Q: What does transition-state theory on rev-vdW-DF2//r2SCAN+rVV10 give for the reaction Ru-[C4H10Si]* + HfCl4 → Ru-HfCl3* + [C4H10Si]Cl at a full inhibitor layer of butylsilane (bound by SiH3(nBu) → SiC4H10* + H2; 6.3 per nm²) on bare Ru(0001) (1.57 nm² cell, gas at 10 Pa) (remark: not checked against measurements; from a constrained structure, not a true saddle; the final products' energy is unknown; the reference layer relaxed to a lower form; with estimated vibrations)?
A: The log₁₀ of the net reaction rate per surface site (s⁻¹) at 150 °C, side reactions ignored is -56.8, the log₁₀ of the net reaction rate per surface site (s⁻¹) at 250 °C, side reactions ignored is -46.1 and the log₁₀ of the net reaction rate per surface site (s⁻¹) at 350 °C, side reactions ignored is -38.8.

Q: What does transition-state theory on optB88-vdW//r2SCAN+rVV10 give for the reaction HfCl4 → HfCl3* + Cl* at a full inhibitor layer of methanethiol (bound by MeSH + OH* → CH3S* + H2O; 3.3 per nm²) on amorphous HfO2 with 6.7 OH per nm² (1.19 nm² cell, gas at 10 Pa) (remark: not checked against measurements; from a constrained structure, not a true saddle; one patch of a glass that a learned potential made; the constraint may raise the top; the product can fall back, so it assumes a further step that takes 1 s; with estimated vibrations)?
A: The log₁₀ of the net reaction rate per surface site (s⁻¹) at 150 °C, side reactions ignored is -2.8, the log₁₀ of the net reaction rate per surface site (s⁻¹) at 250 °C, side reactions ignored is -2.4 and the log₁₀ of the net reaction rate per surface site (s⁻¹) at 350 °C, side reactions ignored is -3.9.

Task: estimate the transition-state theory on r2SCAN+rVV10 result for the reaction [C8H18O3P]* + Mo(CO)6 → [C8H18O3P]Mo(CO)5* + CO at a full inhibitor layer of octylphosphonic acid (bound by OctPO3H2 → PC8H18O3* + ½ H2; 5.0 per nm²) on clean TiN(100) (1.78 nm² cell, gas at 10 Pa) (remark: not checked against measurements; from a constrained structure, not a true saddle; the final products' energy is unknown; with estimated vibrations).
Answer: log₁₀ of the net reaction rate per surface site (s⁻¹) at 150 °C, side reactions ignored -41.0, log₁₀ of the net reaction rate per surface site (s⁻¹) at 250 °C, side reactions ignored -33.5 and log₁₀ of the net reaction rate per surface site (s⁻¹) at 350 °C, side reactions ignored -28.4

Task: estimate the transition-state theory on optB88-vdW//r2SCAN+rVV10 result for the reaction [C4H12NSi]* + Mo(MeCp)(CO)2(NO) → [C4H12NSi]Mo(MeCp)(CO)(NO)* + CO (Mo(MeCp)(CO)2(NO) = dicarbonyl(methylcyclopentadienyl)(nitrosyl)molybdenum) at a full inhibitor layer of bis(dimethylamino)dimethylsilane (bound by SiMe2(NMe2)2 + H* → SiC4H12N* + C2H7N; 2.1 per nm²), less one molecule per cell, on amorphous SiO2 with 4.1 OH per nm² (1.45 nm² cell, gas at 10 Pa) (remark: not checked against measurements; an unconfirmed saddle; one patch of a glass that a learned potential made; the reference layer relaxed to a lower form; the slab has a lower form; with estimated vibrations).
Answer: log₁₀ of the net reaction rate per surface site (s⁻¹) at 150 °C, side reactions ignored -17.6, log₁₀ of the net reaction rate per surface site (s⁻¹) at 250 °C, side reactions ignored -14.6 and log₁₀ of the net reaction rate per surface site (s⁻¹) at 350 °C, side reactions ignored -12.6

Task: estimate the transition-state theory on r2SCAN+rVV10 result for the reaction MoO2Cl2 → MoO2Cl2* (between the inhibitors) at a full inhibitor layer of octylphosphonic acid (bound by OctPO3H2 → PC8H18O3* + ½ H2; 5.9 per nm²), less one molecule per cell, on Mo (110), bare (1.54 nm² cell, gas at 10 Pa) (remark: not checked against measurements; a product has no bond to the surface, and might desorb; from a constrained structure, not a true saddle; other bonds change too; the reference layer relaxed to a lower form; the top may be a constrained point on the way into the layer; with estimated vibrations).
Answer: log₁₀ of the net reaction rate per surface site (s⁻¹) at 250 °C, side reactions ignored -3.0, log₁₀ of the net reaction rate per surface site (s⁻¹) at 400 °C, side reactions ignored -2.5 and log₁₀ of the net reaction rate per surface site (s⁻¹) at 550 °C, side reactions ignored -2.1

Task: estimate the transition-state theory on rev-vdW-DF2//r2SCAN+rVV10 result for the reaction Hf(NMe2)4 → C8H23HfN4* + H* (by C-H scission; Hf(NMe2)4 = tetrakis(dimethylamido)hafnium) at a full inhibitor layer of aniline (bound by aniline → C6H6N* + ½ H2; 3.9 per nm²) on Cu (100), bare (1.01 nm² cell, gas at 10 Pa) (remark: not checked against measurements; assumes that the H is carried off; with estimated vibrations).
Answer: log₁₀ of the net reaction rate per surface site (s⁻¹) at 150 °C, side reactions ignored -20.7, log₁₀ of the net reaction rate per surface site (s⁻¹) at 250 °C, side reactions ignored -17.8 and log₁₀ of the net reaction rate per surface site (s⁻¹) at 350 °C, side reactions ignored -15.8

Task: estimate the transition-state theory on optB88-vdW//r2SCAN+rVV10 result for the reaction SiH3(NiPr2) → SiH2(NiPr2)* + H* (SiH3(NiPr2) = (diisopropylamino)silane) at a full inhibitor layer of butanethiol (bound by BuSH → C4H9S* + ½ H2; 6.1 per nm²), less one molecule per cell, on W (110), bare (1.48 nm² cell, gas at 10 Pa) (remark: not checked against measurements; assumes that the H is carried off; from a constrained structure, not a true saddle; the reference layer relaxed to a lower form; the top may be a constrained point on the way into the layer; with estimated vibrations).
Answer: log₁₀ of the net reaction rate per surface site (s⁻¹) at 150 °C, side reactions ignored -8.3, log₁₀ of the net reaction rate per surface site (s⁻¹) at 250 °C, side reactions ignored -7.0 and log₁₀ of the net reaction rate per surface site (s⁻¹) at 350 °C, side reactions ignored -6.1

Task: estimate the transition-state theory on optB88-vdW//r2SCAN+rVV10 result for the reaction [C9H21NO3Si]H* + HfCl4 → [C9H21NO3Si]HfCl3* + HCl at a full inhibitor layer of (3-aminopropyl)triethoxysilane (bound by APTES → SiC9H22NO3* + H*; 1.7 per nm²), less one molecule per cell, on amorphous Si3N4 with 4.3 NH2 and 4.3 NH per nm² (1.16 nm² cell, gas at 10 Pa) (remark: not checked against measurements; its edge-sharing tetrahedra may be unusually reactive; no saddle was found; one patch of a glass that a learned potential made; the products lie above the transition state; the slab has a lower form; with estimated vibrations).
Answer: log₁₀ of the net reaction rate per surface site (s⁻¹) at 150 °C, side reactions ignored -7.9, log₁₀ of the net reaction rate per surface site (s⁻¹) at 250 °C, side reactions ignored -3.2 and log₁₀ of the net reaction rate per surface site (s⁻¹) at 350 °C, side reactions ignored -0.1

Q: What does transition-state theory on r2SCAN+rVV10 give for the reaction O-H* + MoCl5 → O-MoCl4* + HCl at a full inhibitor layer of (dimethylamino)dimethyl(3,3,3-trifluoropropyl)silane (bound by SiMe2(C2H4CF3)(NMe2) + H* → SiC5H10F3* + C2H7N; 1.8 per nm²) on non-crystalline Al$_2$O$_3$ with 7.2 surface OH groups per square nanometer (1.11 nm² cell, gas at 10 Pa) (remark: not checked against measurements; an unconfirmed saddle; one patch of a glass that a learned potential made; the slab has a lower form; with estimated vibrations)?
A: The log₁₀ of the net reaction rate per surface site (s⁻¹) at 250 °C, side reactions ignored is -4.8, the log₁₀ of the net reaction rate per surface site (s⁻¹) at 400 °C, side reactions ignored is -4.2 and the log₁₀ of the net reaction rate per surface site (s⁻¹) at 550 °C, side reactions ignored is -3.8.

Task: estimate the transition-state theory on optB88-vdW//r2SCAN+rVV10 result for the reaction O-H* + Ru(dmbd)(CO)3 → O-Ru(CO)3(dmbd·H)* (Ru(dmbd)(CO)3 = tricarbonyl(2,3-dimethylbutadiene)ruthenium) on Si(100)-(2×1) with one Si–OH and one Si–H per dimer and all Si–OH sites along the same edge of the row (1.18 nm² cell, gas at 10 Pa) (remark: r2SCAN+rVV10 missed its lab check on sticking probabilities; the product can fall back, so it assumes a further step that takes 1 s; the saddle may be that of another motion).
Answer: log₁₀ of the net reaction rate per surface site (s⁻¹) at 150 °C, side reactions ignored -9.4, log₁₀ of the net reaction rate per surface site (s⁻¹) at 250 °C, side reactions ignored -10.6, log₁₀ of the net reaction rate per surface site (s⁻¹) at 350 °C, side reactions ignored -11.3 and log₁₀ of the net reaction rate per surface site (s⁻¹) at 450 °C, side reactions ignored -11.9